Q: What does GGA-PBEsol give for trigonal VNbTaN3 (P3) (remark: without LO-TO splitting)?
A: The highest phonon wavenumber at q = 0 (without LO–TO splitting) is 695 cm⁻¹.

Q: What does r²SCAN give for trigonal LuCsS2O8 (P-3m1)?
A: The me* is 0.67 mₑ.

Q: What does GGA-PBEsol give for hexagonal Al2RuTi (P-6m2)?
A: The bulk modulus B0 is 147 GPa.

Q: What does mBEEF give for TiAu4 (I4/m) (+2.4% biaxial strain in the (110) plane, other dimensions held)?
A: The energy relative to the unstrained structure is 20.20 meV atom⁻¹ and the average in-plane stress (σxx + σyy)/2 (tensile > 0) is 7.523 GPa.

Task: estimate the PET-OMat-S (machine-learned potential) result for trigonal NbMnLaO6 (P312) (remark: without LO-TO splitting).
Answer: highest phonon wavenumber at q = 0 (without LO–TO splitting) 697 cm⁻¹

Q: What does r²SCAN give for CoS (P4/nmm)?
A: The near-Fermi-level density of states (DOS, window half-width ≈ 0.4 eV) is 0.614 states/eV per atom, the spin polarization near EF is 37.40 % and the largest single-site spin moment (m_max) is 0.539 μ_B.

Task: estimate the r²SCAN+rVV10 result for monoclinic Bi2Br4ICl (Cm) (remark: doubtful).
Answer: hole effective mass (harmonic mean over directions) 2.091 mₑ

Q: What does DFT-LDA give for CoPdNi2 (P4/mmm)?
A: The magnetic moment is 0.86 μB/atom.

Task: estimate the HSE result for CdSiF6 (R-3) (-1% biaxial strain in the (10-10) plane).
Answer: atomic volume 13.2 Å³ per atom

Task: estimate the PBEsol+DMFT result for triclinic FeLiCl6 (P-1) (on the lattice of LiRuCl6).
Answer: max. long-lived d moment (PM state) 3.170 μ_B and maximum short-time (τ = 0) d-shell moment 3.403 μ_B

Q: What does GGA-PBEsol give for monoclinic TaLa2LiO6 (P21/c)?
A: The static dielectric constant is 30.7.

Task: estimate the r²SCAN result for La2YNi2 (Cmmm) (remark: without LO-TO splitting).
Answer: highest phonon wavenumber at q = 0 (without LO–TO splitting) 145 cm⁻¹

Task: estimate the GGA-PBEsol result for SrCu2O2 (I41/amd) (-1.6% uniaxial strain along [110]).
Answer: lowest optical phonon frequency at Γ (imaginary shown as negative) 49.41 cm⁻¹, average electronic part of the relative permittivity 6.299 and orientationally averaged refractive index in the long-wavelength limit 2.510

Q: What does r²SCAN give for rhombohedral potassium bisulfide (R3m)?
A: The lattice parameter a is 4.954 angstrom, the volumetric mass density is 1.728 g/cm³, the average nearest-neighbor distance is 1.856 angstrom and the mean interatomic distance between potassium and its 3 nearest neighbouring atoms is 2.878 angstrom.
Experiment gives KHS (B22, R-3m) a density of 1.71 g/cm³.

Task: estimate the r²SCAN result for ThTeF2 (Pmmn) (-1.6% uniaxial strain along [001]).
Answer: energy relative to the unstrained structure 1.312 meV atom⁻¹ and uniaxial normal stress (compression negative) -1.348 GPa

Q: What does HSE give for tetragonal Sc2O2ClBr (P4mm)?
A: The calculated Eg^dir is 5.397 eV.

Q: What does HSE give for rhombohedral ZrLa2CaO6 (R3)?
A: The calculated electronic band gap is 6.02 eV.

Task: estimate the PBEsol+SOC result for TaRuAs (F-43m) (+1.5% biaxial strain in the (111) plane).
Answer: calculated Eg^dir 0.639 eV

Q: What does r²SCAN+D3(BJ) give for monoclinic strontium tin oxide (C2/m) (on the lattice of CaSnO3)?
A: The average electronic part of the relative permittivity is 3.628 and the orientationally averaged refractive index in the long-wavelength limit is 1.905.

Task: estimate the HSE result for zinc-blende SnGe.
Answer: near-Fermi-level density of states (DOS, window half-width ≈ 0.4 eV) 0.039 states/eV per atom and mixing enthalpy (reference states: Ge and Sn, both in space group Fd-3m) 33.40 meV atom⁻¹

Q: What does SevenNet-0 (machine-learned potential) give for monoclinic Ga2Na2TeSe3 (C2)?
A: The lowest optical phonon frequency at Γ (imaginary shown as negative) is 34.49 cm⁻¹.

Q: What does r²SCAN give for cubic AlAg2KF6 (Fm-3m)?
A: The me* is 0.53 mₑ.

Q: What does HSE give for cubic PbNiIrCd (F-43m)?
A: The lowest optical phonon frequency at Γ (imaginary shown as negative) is 66.59 cm⁻¹.

Q: What does GW (G0W0@r²SCAN) give for Li3SiF7 (Cm)?
A: The calculated electronic band gap is 12.21 eV.

Task: estimate the MACE-MPA-0 (machine-learned potential) result for tetragonal RhPdTi2La (I4mm).
Answer: formation energy from the elements -0.56 eV per atom

Task: estimate the optB86b-vdW result for hexagonal Au2Nb (P6/mmm).
Answer: lowest optical phonon frequency at Γ (imaginary shown as negative) 54.58 cm⁻¹

Q: What does LDA (VWN) give for tetragonal LaSb2O4Cl (P4/mmm)?
A: The hole effective mass (harmonic mean over directions) is 0.818 mₑ.

Task: estimate the r²SCAN+rVV10 result for tetragonal ZnMgTi2Sc4N2 (I4/mmm).
Answer: atomic volume 16.2 Å³ per atom

Task: estimate the r²SCAN+D3(BJ) result for monoclinic InAg8Au2Sb (C2/m).
Answer: calculated electronic band gap 0.00 eV

Q: What does HSE give for orthorhombic Al2VTi2 (Amm2)?
A: The calculated electronic band gap is 0.00 eV.

Q: What does HSE give for trigonal AlInPAs (P3m1) (-1.5% uniaxial strain along [1-100])?
A: The calculated Eg^dir is 2.018 eV.

Q: What does HSE give for trigonal Rb2CsAt3 (P-3m1) (-0.5% biaxial strain in the (0001) plane)?
A: The calculated Eg^dir is 3.940 eV.